We ran TASK on a •C≡Si3 center with Br added close to the SiO2/4H-SiC{0001} interface (0.9 Å from the SiO2/4H-SiC(000-1) C-face interface (interface 2), on the 4H-SiC side) (remark: one site in one model; one charge is only metastable; a lower structure may be missing; its depth differs with its charge; the same calculation in HSE06 missed its lab check) and found that its Fermi level above the 4H-SiC VBM at which charge states +1 and 0 have equal formation energy is -0.09 eV.